Cl/Si(100)-(2×1) with Cl-Si-Si-Cl dimers, etch step (*Si)2(*SiCl)SiCl + H2O(g) + H2O(g) → (*Si)2(*SiCl)Si(OH) + HCl(g) + H2O(g) (H2O replacing Cl, with a second H2O as the proton's relay), supercell cross-section 1.18 nm²
functional: transition-state theory on HSE06-D3(BJ)//r2SCAN+rVV10 with a ωB97M-V cluster correction
remark: r2SCAN+rVV10 missed its lab check on barriers; the products lie above the transition state
log10 of the rate constant in s⁻¹ for reaction from the adsorbed state at 25 °C: 8.2
log10 of the rate constant in s⁻¹ for reaction from the adsorbed state at 250 °C: 10.0
log10 of the rate constant in s⁻¹ for reaction from the adsorbed state at 600 °C: 10.9

Si vacancy at the Zr-terminated Zr2Si(110) surface (CuAl2 structure), most stable termination, unreconstructed
functional: DFT-PBEsol
remark: not checked against measurements; its lowest form is Zr vacancy plus Zr on Si's site; this ideal face wouldn't be stable in equilibrium
effective formation energy for the stoichiometric composition of the bulk at 300 °C, relative to that bulk: 1.43 eV